{"formula": "clean Cu2O(111) surface", "case": "N atom (in C8H21N2Si; bonded to 2 C and Si) of reacted SiH2(NEt2)2 (split into C8H21N2Si (on Cu and O) and H (on Cu)), surface coverage 0.81 nm⁻²", "xc": "r2SCAN on r2SCAN+rVV10 geometries", "remark": "another termination may be more stable; the surface is metastable, as it has a lower form; includes a rearrangement of the slab; other products may be lower", "net Bader charge of the nitrogen atom in the ground state [e]": -1.56, "net Bader charge of the core-ionized nitrogen atom, core-hole charge included [e]": -1.34, "Bader electrons gained by the adsorbate upon core-hole creation (overestimates the charge transfer)": 0.20}
{"formula": "clean Mo(110)", "case": "N atom (in C8H20N2Si; bonded to 2 C and Si) of reacted SiH2(NEt2)2 (split into C8H21N2Si (on Mo) and H (on Mo)), surface coverage 0.65 nm⁻²", "xc": "r2SCAN on r2SCAN+rVV10 geometries", "remark": "other products may be lower", "net Bader charge of the nitrogen atom in the ground state [e]": -1.54, "net Bader charge of the core-ionized nitrogen atom, core-hole charge included [e]": -1.34, "Bader electrons gained by the adsorbate upon core-hole creation (overestimates the charge transfer)": 0.60}
{"formula": "wurtzite AlN", "sg": "P63mc, hexagonal", "case": "(Mg_{Al}–Ge_{Al}) defect complex, defect charge of 0", "xc": "DFT-r2SCAN", "Bader charge of one N atom 3.3 Å from the defect center [e]": -2.16, "avg. Bader charge (2 N sites, 3.4 Å from defect center) [e]": -2.40, "avg. Bader charge (2 Al sites, 3.4 Å from defect center) [e]": 2.41, "avg. Bader charge (3 Al sites, 4.1 Å from defect center) [e]": 2.41, "Bader charge of one Al atom 4.7 Å from the defect center [e]": 2.41}
{"formula": "clean Ge(100)-p(2×2) surface with asymmetric dimers", "case": "N atom (bonded to N and C, and to Ge of the surface) of intact adsorbed benzotriazole, surface coverage 0.78 nm⁻²", "xc": "r2SCAN on r2SCAN+rVV10 geometries", "net Bader charge of the nitrogen atom in the ground state [e]": -0.75}
{"formula": "clean TiN(100) surface", "case": "surface N atom (bonded to 5 Ti, and to Ti of the adsorbate; level with the adsorbate-free surface's top heavy atom) beside the adsorbed product of the step Ti(OiPr)4 → Ti(OiPr)3* + OiPr*, surface coverage 0.86 nm⁻²", "xc": "r2SCAN on r2SCAN+rVV10 geometries", "remark": "not fully relaxed in its magnetic state; the product may have lower forms; the hole is probably overscreened in this small cell", "net Bader charge of the core-ionized nitrogen atom, core-hole charge included [e]": -1.51}
{"formula": "(110) surface of tungsten with a 2×1 superstructure of oxygen in threefold hollows at half-monolayer coverage", "case": "N atom (in C6H18HfN3; bonded to 2 C and Hf; one of 2 alike) of the adsorbed product of the step Hf(NMe2)4 → Hf(NMe2)3* + NMe2*, surface coverage 0.88 nm⁻²", "xc": "r2SCAN on r2SCAN+rVV10 geometries", "remark": "the product may have lower forms", "net Bader charge of the nitrogen atom in the ground state [e]": -1.30, "highest minus lowest initial-state N 1s core-level shift (CLS) among like atoms [eV]": 0.08}
{"formula": "wurtzite GaN", "case": "(Sn_{Ga}–Mg_{Ga}) defect complex, charge 0, atom: N with 2 Ga at 1.93 Å, 1 Sn at 2.01 Å and 1 Mg at 2.06 Å, 2.0 Å from the defect", "xc": "DFT-r2SCAN", "net Bader charge on N in the ground state [e]": -1.69, "defect-induced change in the Bader charge on nitrogen [e]": -0.08}
{"formula": "orthorhombic Hf0.5Zr0.5O2 between TiN(111) electrodes", "case": "added N atom (bonded to 3 Ti at 2.13 to 2.17 Å and 2 Zr at 2.17 to 2.27 Å; 1.4 Å outside the electrode's outer plane that the polarization points towards) at interstitial N (1.4 Å outside the electrode's outer plane that the polarization points towards) in a stack", "xc": "DFT-r2SCAN", "remark": "one small model of the interface; the stack's own moments are left out", "ground-state net Bader charge on the nitrogen atom [e]": -1.83}